Calculated properties

We ran transition-state theory on r²SCAN+rVV10 on the reaction C3H9Si* + H2O → C3H10OSi + H* at a full inhibitor layer of (dimethylamino)trimethylsilane (bound by SiMe3(NMe2) + H* → SiC3H9* + C2H7N; 2.8 per nm²) on non-crystalline SiO2 with 4.1 surface OH groups per square nanometer (1.45 nm² periodic slab, gas held at 10 Pa) (remark: this method missed its lab check on layers' densities and losses; one patch of a glass that a learned potential made; the loss may only thin the layer; the slab has a lower form) and found that its common logarithm of the net per-site reaction rate in s⁻¹ at 150 °C, competition from other reactions ignored is -13.4, its common logarithm of the net per-site reaction rate in s⁻¹ at 250 °C, competition from other reactions ignored is -10.7, its common logarithm of the net per-site reaction rate in s⁻¹ at 350 °C, competition from other reactions ignored is -8.9 and its common logarithm of the net per-site reaction rate in s⁻¹ at 450 °C, competition from other reactions ignored is -7.5.